DFT results

* Au2SiSe3 [Cc]: DFT-LDA cell volume per atom 22.1 Å³/atom
* hexagonal Mg2RuAl [P63/mmc, #194]: DFT (PBEsol) cell volume per atom 17.4 Å³/atom
* tetragonal Co5Al4Si [P4/mmm, #123]: DFT (PBEsol) cell volume per atom 11.1 Å³/atom
* tetragonal TiRh4Al5 [P4/mmm, #123], under biaxial strain of -2.25% in the (001) plane: DFT (r2SCAN) cell volume per atom 13.6 Å³/atom